crystal & space group & method & Bi s character of the valence band edge [%] \\
\hline
orthorhombic Bi$_{2}$Se$_{3}$ (bismuth selenide) & Immm & r2SCAN+rVV10 & 13 \\
tetragonal Bi$_{3}$(BF$_{4}$)$_{2}$F$_{7}$ & P-42m & DFT-r2SCAN & 30 \\